Relaxed structures from a DFT study of a Si dangling bond (backed by three Si) near the interface of HfSiO4 on Si(001)

They can include metastable forms and reference structures, such as a clean host or a free molecule. Learned potentials proposed many of the starting structures, and made any amorphous part.

A reaction's end (H5Hf19O88Si123, charge +1), relaxed in r2SCAN:
235
Lattice="10.8885 0 0 0 10.8885 0 -1.2979 0.0441 32.6726" pbc="T T T"
O 9.244 1.439 0.135
O 1.207 3.945 0.058
O 3.595 6.824 0.067
Si 0.252 5.231 0.449
Si 4.828 5.781 0.431
Si 5.63 10.254 0.443
Si 8.102 2.511 0.624
Si 7.436 8.659 0.615
Si 10.349 0.358 0.681
Si 2.283 2.891 0.738
Si 2.553 7.933 0.719
Si 9.329 4.191 1.723
Si 6.483 1.247 1.76
Si 6.455 6.882 1.786
Si 3.845 9.537 1.848
Si 3.847 4.157 1.895
Si 9.192 9.578 1.873
Si 1.044 1.421 2.036
Si 1.106 6.733 2.053
Si 5.193 2.694 3.143
Si 7.891 5.498 3.08
Si 2.469 0.005 3.221
Si 10.561 8.181 3.213
Si 7.859 0.033 3.271
Si 10.581 2.854 3.279
Si 5.128 8.158 3.273
Si 2.509 5.435 3.377
Si 6.565 4.095 4.489
Si 3.809 1.393 4.568
Si 9.228 1.432 4.592
Si 9.194 6.826 4.556
Si 1.083 9.532 4.56
Si 6.504 9.541 4.612
Si 1.082 4.109 4.676
Si 3.825 6.834 4.689
Si 5.149 0.032 5.95
Si 10.616 0.04 5.908
Si 7.88 2.777 5.944
Si 5.219 5.434 5.935
Si 2.445 2.716 5.973
Si 10.579 5.497 5.95
Si 2.426 8.204 5.976
Si 7.867 8.176 5.956
Si 1.077 1.362 7.328
Si 6.521 1.4 7.292
Si 3.823 4.099 7.292
Si 9.242 4.122 7.323
Si 1.056 6.843 7.311
Si 6.533 6.806 7.336
Si 3.792 9.567 7.332
Si 9.255 9.56 7.272
Si 7.886 0.024 8.63
Si 2.443 5.471 8.63
Si 2.435 0.021 8.706
Si -0.284 2.746 8.673
Si 5.174 2.752 8.66
Si 7.894 5.464 8.709
Si -0.289 8.21 8.659
Si 5.156 8.184 8.678
Si 3.827 1.401 10.024
Si 9.219 1.377 10.016
Si 1.104 4.117 10.011
Si 3.775 6.821 10.029
Si 9.255 6.857 10.036
Si 1.068 9.533 10.05
Si 6.545 9.553 10.02
Si 6.513 4.099 10.054
Si 5.187 0.035 11.374
Si 7.849 2.706 11.407
Si 2.493 2.782 11.371
Si -0.256 5.492 11.361
Si 5.143 5.476 11.394
Si 2.425 8.166 11.419
Si 7.893 8.2 11.411
Si -0.313 10.902 11.366
Si 1.107 1.383 12.623
Si 9.249 4.114 12.656
Si 3.829 9.559 12.712
Si 6.49 1.357 12.831
Si 3.831 4.125 12.809
Si 1.07 6.808 12.809
Si 6.497 6.839 12.751
Si 9.238 9.566 12.79
Si -0.223 2.761 13.924
Si 2.444 0.047 13.999
Si 7.862 5.421 14.038
Si -0.306 8.186 14.149
Si 5.185 8.256 14.141
Si 5.135 2.734 14.22
Si 2.453 5.458 14.185
Si 7.859 10.878 14.197
Si 9.329 1.452 15.289
Si 1.057 4.03 15.425
Si 9.124 6.828 15.425
Si 1.152 9.575 15.396
Si 3.664 1.381 15.508
Si 3.789 6.899 15.531
Si 6.629 4.013 15.556
Si 6.53 9.532 15.681
Si 5.732 5.982 16.397
Si -0.129 0.195 16.612
Si -0.48 5.305 16.596
Si 8.399 2.956 16.812
Si 2.721 8.564 16.845
Si 4.898 10.803 16.831
Si 2.015 2.442 16.899
Si 7.403 7.621 16.877
O 9.368 4.213 17.261
O 0.899 1.274 17.377
O 3.86 9.643 17.515
H 9.976 10.333 17.623
O 0.334 6.194 17.675
O 5.355 0.825 18.118
O 8.208 2.032 18.103
H 5.205 5.402 18.19
H 5.697 6.003 18.28
O 2.053 8.233 18.293
O 2.383 2.979 18.378
O 7.57 7.482 18.5
Hf 0.568 7.174 19.328
O 3.139 0.632 19.617
Si 4.771 0.995 19.614
O -0.323 0.447 19.838
O 9.888 8.57 19.762
Hf 3.183 9.418 19.95
Hf 8.829 1.713 19.976
Hf 1.505 2.094 19.996
O 9.803 5.886 20.002
O 4.149 7.717 20.04
O -0.123 3.261 20.145
O 5.074 2.447 20.23
O 4.32 5.037 20.23
O 7.491 0.383 20.303
O 1.938 6.251 20.322
O 8.312 3.639 20.431
Hf 8.228 7.282 20.392
O 1.248 9.197 20.366
Si -0.251 9.84 20.517
O 5.186 10.533 20.481
Si 9.702 4.387 20.717
Si 3.51 6.371 20.727
Si 4.229 3.615 21.019
O 2.686 3.176 21.099
O 7.584 8.985 21.277
Si 6.608 10.36 21.455
O 7.03 6.22 21.647
O 1.38 0.941 21.885
O 9.321 1.662 22.102
O 3.161 9.758 22.064
O -0.652 9.906 22.075
O 9.942 4.729 22.291
O 3.635 6.583 22.299
O 9.286 7.356 22.336
O 4.891 3.887 22.502
O 5.725 9.243 22.615
Si 2.659 0.3 22.727
O 6.905 0.572 22.659
O 3.829 1.357 22.912
Si 8.014 1.669 23.128
Si 9.655 6.033 23.22
Hf 7.341 8.005 23.215
Hf -0.191 0.388 23.331
O 7.34 3.117 23.366
Hf 6.542 5.029 23.351
Hf 4.133 8.185 23.355
O 5.732 6.965 23.916
O 2.084 7.989 24.023
O 8.24 5.913 24.05
O 1.843 10.904 24.11
Hf 4.554 2.683 24.214
O 0.04 6.188 24.172
O 8.904 0.999 24.353
O 7.833 9.155 24.66
Si 1.34 6.816 24.881
O 5.664 1.306 25.017
O -0.243 10.017 24.957
O 5.611 4.38 25.163
O 2.436 5.656 25.203
O 3.973 9.219 25.171
O 2.991 3.106 25.335
Hf 1.745 9.428 25.743
Hf 8.859 10.326 25.814
Si 2.513 4.389 26.212
O 0.959 7.673 26.201
Si 5.903 1.1 26.582
Si 4.527 9.271 26.701
O 7.441 0.688 26.917
O -1.06 1.175 26.947
O 1.053 4.285 26.932
O 5.652 8.166 27.066
O 5.057 10.733 27.089
Hf 5.701 4.427 27.229
O 1.194 10.627 27.221
O 5.612 2.498 27.299
O 3.577 4.613 27.444
O 8.972 9.164 27.405
O 3.151 9.1 27.52
O 7.619 4.72 27.736
Si 0.203 0.781 27.823
O 1.13 2.021 28.391
O 5.178 6.148 28.645
Si 5.796 7.654 28.627
Hf 8.401 1.105 28.683
Hf 0.592 4.099 28.782
O 9.562 3.21 28.885
Si 8.467 8.891 28.909
Si 8.642 4.605 28.987
O 7.379 7.678 29.005
O 3.539 0.85 29.054
O -0.927 5.615 29.057
O -0.595 0.31 29.186
O 5.248 3.816 29.533
O 7.834 10.271 29.462
Si 2.311 1.701 29.572
O 1.616 5.721 29.638
O 4.901 8.575 29.585
Hf 3.67 5.051 29.702
Hf 3.344 9.788 29.673
O 7.163 2.08 29.783
O -1.089 8.515 29.822
O 2.405 3.313 29.891
O 1.614 8.777 29.925
O 7.718 4.557 30.329
Si 6.541 3.408 30.427
Hf 0.176 7.023 30.396
O 1.58 0.669 30.6
Hf 0.193 10.105 30.739
O 3.979 5.39 31.588
O 3.848 10.271 31.566
O -0.952 6.106 31.719
H 6.562 8.299 31.918
O 6.104 3.2 31.961
O -1.045 10.801 32.04
O 0.401 8.432 32.059
H 1.69 2.23 32.322

A reaction's end (H5Hf19O88Si123, charge +1), relaxed in HSE06:
235
Lattice="10.8885 0 0 0 10.8885 0 -1.2979 0.0441 32.6726" pbc="T T T"
O 1.194 3.944 0.096
O 3.592 6.816 0.095
O 9.245 1.428 0.154
Si 0.241 5.227 0.478
Si 4.82 5.773 0.46
Si 5.624 10.248 0.469
Si 8.101 2.497 0.633
Si 10.346 0.348 0.703
Si 2.548 7.925 0.737
Si 7.424 8.656 0.651
Si 2.27 2.891 0.768
Si 9.318 4.182 1.74
Si 6.48 1.242 1.777
Si 6.446 6.875 1.812
Si 3.838 4.153 1.922
Si 3.838 9.53 1.868
Si 9.184 9.576 1.901
Si 1.035 1.414 2.059
Si 1.098 6.733 2.074
Si 7.884 5.491 3.099
Si 5.189 2.687 3.161
Si 10.553 8.178 3.235
Si 2.463 10.887 3.24
Si 7.851 0.032 3.292
Si 10.571 2.849 3.297
Si 5.12 8.152 3.293
Si 2.501 5.434 3.397
Si 6.56 4.088 4.506
Si 3.804 1.387 4.584
Si 9.22 1.429 4.612
Si 9.187 6.819 4.574
Si 1.078 9.528 4.579
Si 6.496 9.535 4.628
Si 1.074 4.104 4.691
Si 3.818 6.83 4.709
Si 10.611 0.036 5.923
Si 5.215 5.43 5.947
Si 5.142 0.026 5.965
Si 2.44 2.712 5.985
Si 7.874 2.773 5.961
Si 10.572 5.492 5.965
Si 2.42 8.201 5.994
Si 7.86 8.17 5.97
Si 1.073 1.359 7.341
Si 6.515 1.394 7.303
Si 3.819 4.095 7.301
Si 9.237 4.118 7.338
Si 1.05 6.838 7.323
Si 6.528 6.8 7.35
Si 3.787 9.562 7.347
Si 9.249 9.554 7.282
Si 7.881 0.018 8.637
Si 2.44 5.467 8.636
Si 2.43 0.018 8.718
Si -0.287 2.742 8.684
Si 5.169 2.748 8.667
Si 7.89 5.46 8.721
Si -0.295 8.206 8.667
Si 5.151 8.179 8.689
Si 3.825 1.399 10.031
Si 9.213 1.371 10.021
Si 1.104 4.115 10.017
Si 3.768 6.816 10.037
Si 9.253 6.853 10.044
Si 6.543 9.548 10.028
Si 6.509 4.091 10.062
Si 1.062 9.527 10.056
Si 5.188 0.034 11.377
Si 7.848 2.699 11.413
Si 2.492 2.781 11.376
Si -0.252 5.491 11.364
Si 5.138 5.47 11.396
Si 2.419 8.165 11.424
Si 7.888 8.193 11.416
Si -0.321 10.895 11.37
Si 1.102 1.378 12.619
Si 9.248 4.116 12.65
Si 6.493 6.83 12.749
Si 3.832 9.555 12.708
Si 6.492 1.35 12.84
Si 3.829 4.121 12.815
Si 1.067 6.809 12.819
Si 9.232 9.56 12.795
Si -0.229 2.756 13.915
Si 2.442 0.04 13.988
Si 7.854 5.405 14.023
Si 5.174 8.244 14.127
Si 5.148 2.74 14.222
Si 2.465 5.471 14.188
Si -0.319 8.184 14.161
Si 7.855 10.863 14.209
Si 9.329 1.451 15.289
Si 1.054 4.036 15.406
Si 9.086 6.825 15.415
Si 1.157 9.577 15.4
Si 3.665 1.375 15.491
Si 6.613 4.058 15.545
Si 3.847 6.877 15.527
Si 6.521 9.489 15.675
Si -0.111 0.214 16.612
Si -0.505 5.301 16.559
Si 5.646 5.885 16.639
Si 8.364 2.968 16.779
Si 2.741 8.53 16.814
Si 4.895 10.783 16.807
Si 2.025 2.453 16.874
Si 7.335 7.551 16.881
O 9.359 4.206 17.232
O 0.911 1.292 17.41
O 3.849 9.64 17.535
H 10 10.351 17.625
O 0.302 6.188 17.66
H 5.281 5.51 18.05
O 5.358 0.819 18.092
O 8.193 2.061 18.094
O 2.09 8.188 18.281
O 2.399 2.992 18.358
O 7.616 7.52 18.5
H 4.703 5.057 19.348
Hf 0.565 7.171 19.282
O 3.157 0.641 19.605
Si 4.79 0.975 19.583
O -0.321 0.457 19.823
O 9.92 8.565 19.757
Hf 8.817 1.729 19.945
Hf 1.472 2.066 19.916
Hf 3.194 9.428 19.873
O 9.813 5.889 20.001
O -0.128 3.257 20.125
O 4.132 7.704 20.084
O 5.077 2.434 20.222
O 7.48 0.401 20.294
O 4.332 5.019 20.259
O 1.922 6.219 20.32
O 1.275 9.23 20.315
O 8.317 3.649 20.431
Hf 8.236 7.289 20.365
Si -0.228 9.848 20.497
O 5.197 10.52 20.454
Si 9.709 4.39 20.706
Si 3.437 6.429 20.782
O 2.651 3.194 21.05
Si 4.2 3.484 21.093
O 7.599 8.992 21.265
Si 6.62 10.361 21.437
O 7.037 6.222 21.647
O 1.39 0.957 21.845
O 3.181 9.782 22.038
O 9.317 1.663 22.085
O -0.616 9.913 22.052
O 9.955 4.731 22.279
O 3.629 6.534 22.335
O 9.286 7.357 22.332
O 4.868 3.894 22.506
O 6.912 0.563 22.65
O 5.737 9.243 22.596
Si 2.672 0.325 22.685
O 3.817 1.421 22.87
Si 8.016 1.666 23.111
Si 9.666 6.035 23.204
Hf 7.357 8.013 23.197
Hf -0.179 0.407 23.302
O 7.318 3.102 23.351
Hf 6.564 5.036 23.353
Hf 4.147 8.207 23.352
O 5.741 6.972 23.892
O 8.257 5.9 24.043
O 2.109 7.99 24.016
O 1.86 0.037 24.071
O 0.056 6.197 24.145
O 8.913 1.008 24.334
Hf 4.554 2.69 24.254
O 7.863 9.148 24.647
Si 1.341 6.829 24.873
O -0.23 10.053 24.933
O 5.612 1.265 25.026
O 5.614 4.371 25.156
O 2.421 5.669 25.225
O 3.994 9.226 25.158
O 2.984 3.125 25.346
Hf 1.746 9.452 25.719
Hf 8.87 10.335 25.801
Si 2.505 4.402 26.229
O 0.938 7.706 26.166
Si 5.894 1.079 26.588
Si 4.517 9.26 26.702
O 7.441 0.695 26.901
O -1.065 1.175 26.956
O 1.055 4.284 26.952
O 5.619 8.132 27.059
O 5.077 10.704 27.115
O 1.198 10.665 27.18
O 5.592 2.489 27.275
Hf 5.695 4.418 27.25
O 8.975 9.182 27.401
O 3.578 4.623 27.45
O 3.128 9.112 27.492
O 7.614 4.703 27.745
Si 0.204 0.784 27.823
O 1.12 2.02 28.409
Si 5.785 7.646 28.623
Hf 8.405 1.098 28.678
O 5.179 6.138 28.664
Hf 0.585 4.096 28.798
O 9.557 3.198 28.891
Si 8.47 8.893 28.901
Si 8.635 4.586 28.996
O 7.37 7.691 28.982
O 3.52 0.848 29.072
O -0.936 5.595 29.074
O -0.589 0.296 29.18
O 5.248 3.812 29.533
O 7.842 10.269 29.459
Si 2.296 1.697 29.591
O 4.887 8.571 29.569
Hf 3.663 5.044 29.732
O 1.605 5.713 29.659
Hf 3.345 9.792 29.702
O 7.155 2.075 29.76
O -1.095 8.504 29.82
O 2.398 3.309 29.899
O 1.611 8.796 29.934
O 7.712 4.54 30.333
Si 6.538 3.39 30.428
Hf 0.158 7.013 30.423
O 1.566 0.673 30.619
Hf 0.183 10.101 30.754
O 3.964 5.378 31.612
O 3.85 10.262 31.586
O -0.958 6.096 31.743
O 6.109 3.171 31.958
H 6.55 8.299 31.955
O 0.408 8.418 32.062
O -1.048 10.784 32.064
H 1.67 2.239 32.342

A reaction's end (H5Hf19O88Si123, charge +1), relaxed in HSE06:
235
Lattice="10.8885 0 0 0 10.8885 0 -1.2979 0.0441 32.6726" pbc="T T T"
O 1.194 3.942 0.1
O 3.597 6.821 0.101
O 9.248 1.433 0.164
Si 0.247 5.231 0.475
Si 4.825 5.776 0.451
Si 5.625 10.252 0.469
Si 8.106 2.505 0.637
Si 7.427 8.661 0.649
Si 10.349 0.351 0.708
Si 2.551 7.929 0.737
Si 2.274 2.891 0.767
Si 9.325 4.188 1.742
Si 6.482 1.245 1.775
Si 6.449 6.878 1.807
Si 3.843 4.156 1.916
Si 3.842 9.532 1.87
Si 9.186 9.578 1.901
Si 1.039 1.418 2.062
Si 1.102 6.735 2.073
Si 7.887 5.495 3.096
Si 5.191 2.691 3.156
Si 10.556 8.18 3.232
Si 2.467 10.89 3.24
Si 7.853 0.035 3.289
Si 10.576 2.854 3.297
Si 5.124 8.154 3.29
Si 2.505 5.435 3.392
Si 6.562 4.092 4.5
Si 3.808 1.391 4.58
Si 9.223 1.433 4.607
Si 9.19 6.823 4.57
Si 1.08 9.53 4.574
Si 6.499 9.538 4.624
Si 1.079 4.108 4.688
Si 3.821 6.832 4.704
Si 10.613 0.039 5.915
Si 5.217 5.432 5.942
Si 5.145 0.03 5.959
Si 2.443 2.715 5.98
Si 7.876 2.776 5.955
Si 10.576 5.496 5.959
Si 2.422 8.203 5.987
Si 7.863 8.175 5.964
Si 1.074 1.36 7.331
Si 6.518 1.398 7.297
Si 3.821 4.097 7.296
Si 9.239 4.121 7.329
Si 1.052 6.842 7.318
Si 6.53 6.804 7.341
Si 3.789 9.566 7.338
Si 9.252 9.559 7.276
Si 7.884 0.022 8.631
Si 2.441 5.47 8.63
Si 2.431 0.02 8.707
Si -0.286 2.744 8.673
Si 5.171 2.751 8.661
Si 7.891 5.463 8.71
Si -0.292 8.21 8.66
Si 5.153 8.182 8.678
Si 3.823 1.401 10.02
Si 9.217 1.376 10.013
Si 1.103 4.115 10.006
Si 3.772 6.82 10.025
Si 9.252 6.856 10.033
Si 1.065 9.532 10.048
Si 6.543 9.551 10.016
Si 6.511 4.097 10.052
Si -0.257 5.49 11.349
Si 5.186 0.035 11.363
Si 7.847 2.704 11.401
Si 2.491 2.782 11.366
Si 5.141 5.476 11.387
Si 2.424 8.166 11.412
Si 7.891 8.199 11.404
Si -0.315 10.902 11.36
Si 1.105 1.383 12.614
Si 9.248 4.114 12.642
Si 6.495 6.838 12.742
Si 3.829 9.56 12.698
Si 6.487 1.355 12.82
Si 3.83 4.125 12.799
Si 1.069 6.804 12.794
Si 9.235 9.566 12.779
Si -0.227 2.762 13.91
Si 2.447 0.048 13.983
Si 7.861 5.419 14.022
Si -0.307 8.182 14.128
Si 5.184 8.258 14.124
Si 5.135 2.735 14.205
Si 2.453 5.458 14.169
Si 7.851 10.874 14.182
Si 9.32 1.45 15.267
Si 1.057 4.031 15.408
Si 9.124 6.827 15.404
Si 1.155 9.569 15.368
Si 3.667 1.383 15.491
Si 6.634 4.01 15.535
Si 3.79 6.906 15.505
Si 6.525 9.527 15.667
Si 5.74 5.987 16.359
Si -0.131 0.188 16.571
Si -0.481 5.306 16.574
Si 8.4 2.954 16.797
Si 2.723 8.567 16.825
Si 4.896 10.803 16.817
Si 2.009 2.433 16.874
Si 7.409 7.621 16.862
O 9.364 4.215 17.225
O 0.9 1.261 17.319
O 3.855 9.648 17.492
H 9.984 10.331 17.593
O 0.32 6.193 17.661
O 5.352 0.818 18.108
O 8.219 2.047 18.098
H 5.192 5.39 18.115
H 5.666 6.004 18.233
O 2.06 8.229 18.269
O 2.362 2.961 18.357
O 7.584 7.48 18.48
Hf 0.583 7.173 19.307
O 3.152 0.638 19.617
Si 4.783 0.998 19.607
O -0.322 0.446 19.827
O 9.906 8.566 19.753
Hf 3.196 9.425 19.945
Hf 8.835 1.717 19.971
Hf 1.523 2.106 20.002
O 9.816 5.888 20.001
O 4.154 7.723 20.018
O 5.082 2.453 20.215
O -0.111 3.261 20.151
O 4.342 5.048 20.229
O 7.492 0.394 20.304
O 1.957 6.255 20.299
O 1.26 9.203 20.34
O 8.332 3.643 20.431
Hf 8.242 7.285 20.379
Si -0.237 9.841 20.502
O 5.195 10.54 20.477
Si 9.718 4.391 20.716
Si 3.522 6.382 20.712
Si 4.25 3.625 21.012
O 2.708 3.19 21.089
O 7.589 8.987 21.264
Si 6.619 10.363 21.45
O 7.053 6.229 21.648
O 1.39 0.949 21.881
O 9.325 1.656 22.1
O 3.169 9.768 22.059
O -0.629 9.907 22.058
O 9.957 4.737 22.287
O 3.641 6.612 22.279
O 9.294 7.36 22.326
O 4.909 3.888 22.496
O 5.737 9.245 22.609
Si 2.662 0.305 22.724
O 6.918 0.566 22.659
O 3.823 1.366 22.923
Si 8.023 1.666 23.127
Si 9.666 6.042 23.21
Hf 7.353 8.007 23.202
Hf -0.187 0.385 23.323
Hf 6.562 5.029 23.349
O 7.35 3.111 23.364
Hf 4.146 8.192 23.359
O 5.745 6.964 23.899
O 8.256 5.917 24.042
O 2.103 7.986 24.035
O 1.84 10.902 24.098
Hf 4.556 2.693 24.215
O 0.052 6.199 24.158
O 8.914 0.997 24.349
O 7.857 9.141 24.656
Si 1.343 6.82 24.884
O 5.657 1.317 25.024
O -0.24 10.027 24.952
O 5.625 4.382 25.159
O 2.428 5.66 25.22
O 3.972 9.223 25.182
O 3 3.122 25.338
Hf 1.742 9.434 25.74
Hf 8.86 10.321 25.814
Si 2.517 4.392 26.223
O 0.951 7.682 26.192
Si 5.904 1.104 26.584
Si 4.516 9.284 26.713
O 7.438 0.679 26.916
O 1.066 4.274 26.948
O -1.069 1.171 26.964
O 5.633 8.174 27.081
O 5.052 10.745 27.092
Hf 5.707 4.431 27.232
O 1.184 10.641 27.208
O 5.63 2.505 27.3
O 3.586 4.615 27.449
O 8.971 9.172 27.416
O 3.141 9.121 27.527
O 7.621 4.725 27.746
Si 0.198 0.778 27.833
O 1.12 2.015 28.41
Si 5.783 7.658 28.636
Hf 8.398 1.101 28.686
O 5.174 6.15 28.652
Hf 0.589 4.095 28.792
O 9.559 3.209 28.887
Si 8.464 8.894 28.916
Si 8.641 4.598 28.994
O 7.366 7.692 29.007
O 3.524 0.846 29.082
O -0.928 5.604 29.075
O -0.598 0.305 29.195
O 5.254 3.822 29.549
O 7.838 10.271 29.471
Si 2.297 1.695 29.591
O 4.885 8.569 29.596
Hf 3.67 5.044 29.719
O 1.609 5.714 29.654
Hf 3.338 9.788 29.701
O 7.166 2.08 29.785
O -1.097 8.507 29.833
O 2.398 3.308 29.896
O 1.603 8.787 29.941
O 7.721 4.551 30.335
Si 6.547 3.402 30.436
Hf 0.166 7.015 30.414
O 1.566 0.669 30.619
Hf 0.179 10.101 30.756
O 3.964 5.385 31.606
O 3.844 10.265 31.593
O -0.948 6.099 31.743
O 6.118 3.19 31.969
H 6.556 8.304 31.954
O 0.407 8.422 32.07
O -1.044 10.786 32.074
H 1.671 2.234 32.341
